Calculated properties

crystal	symmetry	case	functional	remark	result
SrCoF6	R-3m	+1.5% uniaxial strain along [1-100]	DFT-r2SCAN	-	V/N 13 Å³/atom
In2Al2As3N	No. 38	-	DFT (LDA)	-	V/N 21 Å³/atom
BeZn3S3Te	P3m1	-	BEEF-vdW	-	electron effective mass 0.17 m0
Al2NP	No. 115	-2.4% uniaxial strain parallel to [100]	DFT-PBEsol	-	intraband plasma frequency ω_p (isotropic average) 2.224 eV; directionally averaged resistivity–mean free path product 51.01 10⁻¹⁶ Ω m²; total energy per atom referenced to zero strain 3.223 meV per atom; applied uniaxial stress (σ > 0 for tension) -2.892 GPa
Co5Al2In	No. 139	-	WC	doubtful: it includes the strain energy of another functional's geometry	energy relative to the composition-weighted average of Co5Al3 and Co5In3 in their Im-3m forms 54.07 meV per atom
ZnI2 (zinc iodide)	No. 164	-	DFT (LDA)	-	lowest optical-branch frequency at the BZ center (negative for an imaginary mode) 57.90 cm^-1
HfCu4Au	No. 216	-	BLYP	-	enthalpy of formation -0.2 eV per atom
VIr	No. 11	-	DFT-HSE06	-	theoretical energy gap 0.0 eV
ThSe2Cl2	C2/m	+3% biaxial strain in the (001) plane, other dimensions held	r2SCAN+rVV10	-	theoretical energy gap 1.3 eV
K5H4F	No. 166	-	DFT-r2SCAN	-	enthalpy of formation -0.8 eV per atom
Ca2AsSb2	No. 71	-	r2SCAN+SOC	-	enthalpy of formation -0.9 eV per atom
Ta3AgAu2	No. 12	-	DFT-r2SCAN	-	bulk modulus B 199 GPa